DFT results

Sc<sub>8</sub>As<sub>3</sub>Se<sub>4</sub>S in #166 by DFT-r2SCAN -> L* 55, a* coordinate in CIELAB color space -2, yellowness (b*) -8, chroma C* 8